With r2SCAN, we obtain for CaHf$_2$Pd$_9$ (P4/mmm) an absorption of a small sphere in water (400 to 700 nm) of 8.5 μm²/μm³ and an absorption of a small sphere in water (700 to 1350 nm) of 3.1 μm²/μm³.